DFT results

ordered Sn0.5Ge0.5Te1.25Se0.75, 2D sheet by DFT (r2SCAN) -> mean NN distance 2.722 Å, separation of the outermost nuclei along the surface normal 3.599 Å, a-axis lattice constant 7.716 Å, cell length b 13.56 Å, mean separation ⟨d⟩ between selenium and its 3 closest neighbors 2.667 Å, mean separation ⟨d⟩ between tellurium and its 3 closest neighbors 2.873 Å
Au2AgSn in P-6m2, no. 187, (11-20) face, t_film = 6.2 Å by DFT (LDA) -> mean NN distance 2.703 Å, film thickness (nucleus to nucleus) 4.207 Å, minimum nearest-neighbour distance 2.684 Å
ordered In0.5Al0.5As0.5Sb0.5 in P3m1, no. 156, (11-20) face, t_film = 8.5 Å by DFT (LDA) -> mean NN distance 2.535 Å, film thickness (nucleus to nucleus) 7.538 Å, minimum nearest-neighbour distance 2.416 Å
ordered Hf0.5Zr0.5Se2 in C2/m, no. 12, 2D sheet, 4-layer by PBE+D3(BJ) -> mean NN distance 2.672 Å, separation of the outermost nuclei along the surface normal 21.37 Å, mean interlayer spacing ⟨d⟩ 6.061 Å
ordered In0.2Ga0.8Sb in R3m, no. 160, (11-20) face, t_film = 8.9 Å by DFT (PBE) -> mean NN distance 2.700 Å, film thickness (nucleus to nucleus) 7.827 Å, minimum nearest-neighbour distance 2.668 Å
Sc2Al, thin film exposing the (11-20) face, around 7 angstroms thick, outermost scandium swapped out for zirconium by DFT (PBE) -> mean NN distance 2.901 Å, separation of the outermost nuclei along the surface normal 4.924 Å, shortest interatomic distance between a substituted site and the remainder of the film 2.830 Å
Sb2STe2 in C2/m, no. 12, (010) face, t_film = 6.2 Å by DFT (PBE) -> mean NN distance 2.661 Å, minimum nearest-neighbour distance 2.346 Å
2H-MoTe2 in P6_3/mmc, no. 194, 2D sheet, 2-layer by r²SCAN+rVV10 -> mean NN distance 2.723 Å, separation of the outermost nuclei along the surface normal 10.72 Å, mean interlayer spacing ⟨d⟩ 7.129 Å